Simulation summary

- Ba3NiO4 [R-3]: r²SCAN+U mean on site force constant (Ba) 93 N/m, mean on site force constant (Ni) 231 N/m, mean on site force constant (O) 106 N/m
- CdAlSbS [R3m]: r²SCAN + spin-orbit coupling (remark: The undoped crystal's own electrons and holes change the coefficient by 10 μV/K or more up to 10¹⁸ per cm³ at 600 K and up to 10¹⁹ at 900 K, and the second set's often at heavier doping and lower temperature too. Those values hang on the gap, and on giving electrons and holes the same relaxation time. r2SCAN usually makes a gap too narrow. HSE06 gives these bands a gap of 0.83 eV) undoped Seebeck coefficient (a, 300 K) 99 μV/K, undoped Seebeck coefficient (a, 600 K) 38 μV/K, undoped Seebeck coefficient (a, 900 K) 18 μV/K, undoped Seebeck coefficient (c, 300 K) -866 μV/K, undoped Seebeck coefficient (c, 600 K) -511 μV/K, undoped Seebeck coefficient (c, 900 K) -389 μV/K
- alpha-SnSe [Pnma]: HSE06 + spin-orbit coupling undoped Seebeck coefficient (a, 600 K) -539 μV/K, undoped Seebeck coefficient (a, 900 K) -556 μV/K, undoped Seebeck coefficient (b, 600 K) -140 μV/K, undoped Seebeck coefficient (b, 900 K) -40 μV/K, undoped Seebeck coefficient (c, 600 K) -239 μV/K, undoped Seebeck coefficient (c, 900 K) -231 μV/K
- TiMo4 [R-3m]: DFT (r2SCAN) highest phonon energy 36 meV
- Mg2FeTeO6 [P1], 300 K: r²SCAN+U frequency below which heat is carried in 100 nm grains (50%) 96 cm-1, frequency below which heat is carried in 100 nm grains (90%) 196 cm-1
- ZrTi2Ni9 [R-3m]: r²SCAN + spin-orbit coupling (remark: The undoped crystal's own electrons and holes change the coefficient by 10 μV/K or more up to 10²¹ per cm³ at 300 K, up to 10²¹ at 600 K and up to 10²¹ at 900 K, and the second set's often at heavier doping and lower temperature too. Those values, of which some even have their sign reversed, hang on the overlap, and on giving electrons and holes the same relaxation time. HSE06 gives these bands no gap) undoped conductivity over relaxation time (a, 300 K) 71 ×10¹⁸ per Ω m s, undoped conductivity over relaxation time (a, 600 K) 74 ×10¹⁸ per Ω m s, undoped conductivity over relaxation time (a, 900 K) 79 ×10¹⁸ per Ω m s, undoped conductivity over relaxation time (c, 300 K) 100 ×10¹⁸ per Ω m s, undoped conductivity over relaxation time (c, 600 K) 99 ×10¹⁸ per Ω m s, undoped conductivity over relaxation time (c, 900 K) 100 ×10¹⁸ per Ω m s
- MgBe2Se3 [Cc], 300 K: DFT (r2SCAN) frequency below which heat is carried in 100 nm grains (50%) 84 cm-1, frequency below which heat is carried in 100 nm grains (90%) 159 cm-1
- Mg2C3 [C2/m], 300 K: DFT (r2SCAN) median free path (heat carriers) 21 nm, median speed (heat carriers) 5.0 km/s, median lifetime (heat carriers) 3.6 ps